DFT results

rhombohedral WSnS₂Se₂ (R3m, No. 160), under 4.5 GPa pressure by r²SCAN+D3(BJ) => density of states N(E) averaged over approximately EF ± 0.2 eV 0.126 states/eV per atom
Ti2Mo2C3 (R3m) by PBEsol => density of states N(E) averaged over approximately EF ± 0.2 eV 0.591 states/eV per atom
tetragonal Ba₂Au₅Sb₂P (P-4m2, No. 115) by r2SCAN (remark: doubtful) => density of states N(E) averaged over approximately EF ± 0.2 eV 0.252 states/eV per atom
Cu2Ge (Fm-3m) by rMS-RPBEl => density of states N(E) averaged over approximately EF ± 0.2 eV 0.374 states/eV per atom, Fermi velocity averaged over the Fermi surface 10.59 10⁵ m/s
orthorhombic ZnSn₂Se₃ (Immm, No. 71) by HSE06 => density of states N(E) averaged over approximately EF ± 0.2 eV 0.059 states/eV per atom
VRuCoNi (Pmmm), on the lattice of VRuCoPt by PBEsol => density of states N(E) averaged over approximately EF ± 0.2 eV 1.014 states/eV per atom, Fermi velocity averaged over the Fermi surface 2.589 10⁵ m/s, spin polarization P close to the Fermi level -16.98 %, shear modulus (VRH average) 97.16 GPa, VRH Young's modulus 240.6 GPa, largest local magnetic moment (spin contribution) 1.131 μB
tetragonal EuSrTi₂O₆ (I-42m, No. 121) by r2SCAN (remark: doubtful: the cells may be in different spin or electronic states, so their differences needn't come from the stated change) => density of states N(E) averaged over approximately EF ± 0.2 eV 0.788 states/eV per atom, spin polarization P close to the Fermi level 85.06 %
orthorhombic CeRu₂BP (Cmcm, No. 63) by r2SCAN => density of states N(E) averaged over approximately EF ± 0.2 eV 0.934 states/eV per atom, shear modulus (VRH average) 69.45 GPa, VRH Young's modulus 185.7 GPa, Poisson's ratio (Voigt–Reuss–Hill average) 0.337, longitudinal acoustic velocity (polycrystalline average) 5.829 km/s, S-wave velocity of the polycrystalline material 2.893 km/s
SrAuIn3 (I4mm) by HSE06 => density of states N(E) averaged over approximately EF ± 0.2 eV 0.301 states/eV per atom
NdZnIn3 (I4mm) by PBEsol => density of states N(E) averaged over approximately EF ± 0.2 eV 1.470 states/eV per atom, spin polarization P close to the Fermi level 81.61 %, largest local magnetic moment (spin contribution) 3.235 μB
monoclinic Nb₂NiBi (P2₁/m, No. 11), ε_biax = +0.5% in the (010) plane by v2-sregTM => density of states N(E) averaged over approximately EF ± 0.2 eV 0.841 states/eV per atom
monoclinic Ti₂Ta₂Cr₂C₃ (C2/m, No. 12), at the lattice parameters of Ti₂Ta₂Nb₂C₃ by r2SCAN => density of states N(E) averaged over approximately EF ± 0.2 eV 0.487 states/eV per atom
tetragonal Nb₃Si₂ (P4/mbm, No. 127), under 15 GPa pressure by r2SCAN (remark: doubtful: the average over energy may be far from the value at the Fermi level itself, and can even change the other way) => density of states N(E) averaged over approximately EF ± 0.2 eV 0.625 states/eV per atom
cubic RhPt₃ (Pm-3m, No. 221), ε_biax = +1.2% in the (001) plane by r2SCAN => density of states N(E) averaged over approximately EF ± 0.2 eV 1.731 states/eV per atom, Fermi velocity averaged over the Fermi surface 3.505 10⁵ m/s, total energy per atom referenced to zero strain 3.890 meV/atom, mean in-plane stress (negative in compression) 3.324 GPa
triclinic Y₃CuSe₆ (P-1, No. 2), +3% axial strain in the [001] direction by r2SCAN => density of states N(E) averaged over approximately EF ± 0.2 eV 0.252 states/eV per atom, total energy per atom referenced to zero strain 3.973 meV/atom, stress along the uniaxial loading direction (positive for tension) 1.420 GPa
trigonal Y₂Pt₄In₃ (P-3m1, No. 164) by LDA (VWN) => density of states N(E) averaged over approximately EF ± 0.2 eV 0.473 states/eV per atom
trigonal Ir₅Pd (P-3m1, No. 164) by PBEsol => density of states N(E) averaged over approximately EF ± 0.2 eV 1.013 states/eV per atom
cubic PuAl₃ (Pm-3m, No. 221) by HSE06 (remark: not the ground state) => density of states N(E) averaged over approximately EF ± 0.2 eV 0.931 states/eV per atom, spin polarization P close to the Fermi level 59.87 %, largest local magnetic moment (spin contribution) 4.838 μB
Au2GaSn2 (Cmc21), +1.2% uniaxial strain along [010] by PBEsol => density of states N(E) averaged over approximately EF ± 0.2 eV 0.261 states/eV per atom, total energy per atom referenced to zero strain 0.721 meV/atom, stress along the uniaxial loading direction (positive for tension) 0.684 GPa
Rh2Al3 (P-3m1) by AM05 => density of states N(E) averaged over approximately EF ± 0.2 eV 0.577 states/eV per atom
monoclinic FeMnPtPd₂Ni₃ (Pm, No. 6), under 3 GPa pressure by r2SCAN => density of states N(E) averaged over approximately EF ± 0.2 eV 0.723 states/eV per atom, spin polarization P close to the Fermi level -58.93 %, largest local magnetic moment (spin contribution) 3.751 μB
Si2CGe (Pmc21) by AM05 => density of states N(E) averaged over approximately EF ± 0.2 eV 0.090 states/eV per atom
orthorhombic WAu₅ (Cmmm, No. 65) by r2SCAN => density of states N(E) averaged over approximately EF ± 0.2 eV 0.713 states/eV per atom
tetragonal VAu (P4/mmm, No. 123), -3% axial strain in the [001] direction by PBEsol+SOC => density of states N(E) averaged over approximately EF ± 0.2 eV 1.380 states/eV per atom, Fermi velocity averaged over the Fermi surface 3.091 10⁵ m/s